Compound  Space group  Theory  Net magnetic moment [μB/atom]
tetragonal FeCa$_3$O$_4$F  I4/mcm, tetragonal  PBE+U  0.00